tetragonal CaRhSb2 (100) surface [P4/nmm], film thickness 10.8 Å / BLYP (remark: doubtful) / electronic DOS in a window of about ±0.2 eV centered on the Fermi energy: 0.555 states/eV per atom
triclinic PtTeSe4 [P-1], 2D sheet, 3-layer / optB88-vdW (remark: doubtful: the gap is so narrow that the bands may be inverted) / orientationally averaged effective hole mass (harmonic average): 0.464 m_e
Ba2Ca2SbBiS [I4mm] / SevenNet-0 (machine-learned potential) / formation energy: -1.3 eV/atom
orthorhombic Cu2GeS2Te (100) surface [Imm2], film thickness 7.8 Å / LDA / theoretical Eg (direct): 0.452 eV